[r²SCAN] Sc6SeS5 (C2/m): formation energy = -2.06 eV per atom
[r2SCAN+U] LaV0.25Cr0.75O3 (Pnma), random alloy: formation energy = -3.21 eV per atom
[r2SCAN+U] CuMnVO4 (Cmcm): formation energy = -1.93 eV per atom
[r2SCAN+rVV10] TiTeSe (P-3m1), random alloy: formation energy = -1.06 eV per atom
[r²SCAN] Ba2B10O17 (P-1): formation energy = -2.77 eV per atom
[r²SCAN] CaZr0.625Sn0.375O3 (Pnma), randomly mixed alloy: formation energy = -3.19 eV per atom
[r2SCAN+rVV10] HgAlBr4 (P-1): formation energy = -1.01 eV per atom
[r²SCAN] CoRhMnGe (Fm-3m), randomly mixed alloy: formation energy = -0.42 eV per atom
[r2SCAN+rVV10] Pm2GeCl2 (R-3m): formation energy = -1.95 eV per atom
[r²SCAN] Y5.333In0.667WO12 (R-3), randomly mixed alloy: formation energy = -3.44 eV per atom
[r2SCAN+rVV10] In4As3Se (I-42m): formation energy = -0.33 eV per atom
[r²SCAN] Mn3Ni0.75Cu0.25N (Pm-3m), randomly mixed alloy: formation energy = -0.36 eV per atom